| formula | system | functional | remark | result |
|---|---|---|---|---|
| Ga<sub>2</sub>O<sub>3</sub> with an amorphous structure | O atom (bonded to 3 Ga; 3.99 Å from the defect) at an O vacancy (charge 0; the missing O was bonded to 3 Ga; nearest metals Ga at 1.6 Å, Ga at 1.6 Å, Ga at 1.9 Å, Ga at 3.4 Å and Ga at 3.5 Å) | LAK on r²SCAN geometries | such values missed their lab check; a learned potential made the glass; the sign means little, as η is near 1 | ¹⁷O NMR quadrupolar coupling parameter C_Q 2.64 MHz |
| gaseous BMe2Et⁺ | doublet, cation of: ethyldimethylborane | ωB97X-D3(BJ) | - | Hirshfeld atomic charge of B 0.33 e; Hirshfeld charge on each CH3 ligand 0.12 e; Hirshfeld charge of the ethyl ligand 0.43 e; B Hirshfeld spin population 0.20; minimum stockholder (Hirshfeld) spin population summed over the atoms of one methyl ligand 0.06; highest Hirshfeld spin population on one methyl ligand 0.11 |
| Ga-Zn-O in the amorphous phase (Ga:Zn at. ratio 5:1) | Ga atom (bonded to 5 O; 3.12 Å from the defect) at an O vacancy holding one H (charge +1; as H on metal; the missing O was bonded to 3 Ga; nearest metals Ga at 1.8 Å, Ga at 2.0 Å, Ga at 2.0 Å, Zn at 3.2 Å and Ga at 3.4 Å) | r2SCAN | not checked against measurements; a learned potential made the glass; includes a lasting rearrangement of the glass; without the cell's charged background, about 0.2 eV higher per unit of positive charge; with the core hole its sign may differ | initial-state gallium 1s core-electron binding energy minus its mean value in the film without defects -0.46 eV; initial-state ΔBE(Ga 1s) vs. the same atom without the defect -0.48 eV |
| gaseous MoCp2(OH)2⁻ | quartet, rearranged, anion of: bis(cyclopentadienyl)dihydroxomolybdenum | B2GP-PLYP-D3(BJ)//ωB97X-D3(BJ) | a ground state's spin is unsure | electronic energy difference E(doublet) − E(quartet) -0.12 eV |
| Sn(NMe2)4 adsorbed on Si(100)-(2×1), with one OH and one H on each dimer, and every OH on the same side of the row | adsorbed as the whole molecule, 0.85 per square nanometre | r²SCAN+rVV10 | at best metastable, as a reacted form is lower in r2SCAN+rVV10 | net Bader charge of the adsorbate 0.14 e; adsorption-induced vacuum level shift -0.77 eV |
| amorphous InGaZnO_x (In/Ga/Zn molar ratio 2/1/1) | O atom (bonded to 4 In; 3.35 Å from the defect) at an O vacancy (charge 0; the missing O was bonded to 1 In, 1 Ga and 1 Zn; nearest metals Zn at 1.5 Å, Ga at 1.7 Å, In at 2.1 Å, Ga at 2.9 Å and Zn at 3.5 Å) | HSE06 on r²SCAN geometries | such values missed their lab check; a learned potential made the glass | ¹⁷O NMR quadrupolar coupling parameter C_Q -1.05 MHz |
| gaseous Si(OH)4 | - | PBE0-D3(BJ) | - | dipole moment 0.00 D; HOMO level -9.19 eV; calculated HOMO–LUMO gap 8.68 eV; zero point energy 152.9 kJ/mol; standard molar entropy at 298 K 331 J/(mol K); harmonic vibrational frequency of the most intense IR band 841 cm⁻¹ |
| amorphous InGaZnO_x (In/Ga/Zn molar ratio 3/1/1) | Ga atom (bonded to 5 O; 2.34 Å from the defect) at an O vacancy holding two H (charge +2; as one H on metal and a hydroxyl; the missing O was bonded to 1 In and 3 Zn; nearest metals In at 2.0 Å, Zn at 2.1 Å, Zn at 2.3 Å, Zn at 2.8 Å and Zn at 3.1 Å) | HSE06 on r²SCAN geometries | such values missed their lab check; a learned potential made the glass | ⁷¹Ga quadrupole coupling constant (C_Q) 13.7 MHz |